First-principles data

Calculations on a neutral native Rh interstitial (Rh_i) in Ca2RuRh3Si4 [P-4m2] (30-atom cell) with SCAN yield a density of states within about 0.4 eV of the Fermi level of 0.365 states/eV per atom.

Calculations on Cd substituting for Mg (next to 3 Ir and 5 Rh) in Mg4IrRh3 [R-3m] (1 in 16) with HSE12s yield a density of states within about 0.4 eV of the Fermi level of 0.363 states/eV per atom.

Calculations on MoPt2Si3 [Pmc21] with revTPSS yield a density of states within about 0.4 eV of the Fermi level of 0.221 states/eV per atom.

Calculations on Ca2PdZn3Al4 [P-4m2] with HSE yield a density of states within about 0.4 eV of the Fermi level of 0.390 states/eV per atom.